[DFT (PBEsol)] Gd3Pb7 in Cmmm: volume = 27.8 Å³ per atom
[GFN1-xTB (tight binding)] trigonal Al6AsNP4 in #156: volume = 20.0 Å³ per atom